Computed values

## Mg₃N₂ (space group P6₃/mmc), (0001)-plane biaxial strain: +2%
PET-MAD-S 1.6 (machine-learned potential) results
strain energy: 8.981 meV/atom
mean in-plane stress σ_∥ (positive = tensile): 5.525 GPa